Computed values

| Crystal | Space group | System | Functional | Result |
|---|---|---|---|---|
| RuNi8 | I4/mmm | - | HSEsol | DOS within ~0.2 eV of EF 0.313 states/eV per atom; spin polarization near the Fermi level -28.76 %; largest local magnetic moment (spin contribution) 1.927 μ_B |
| Cs2RbI3(100) slab | Immm | 10.6 Å film | HSE12s | valence band maximum below the vacuum level 5.87 eV |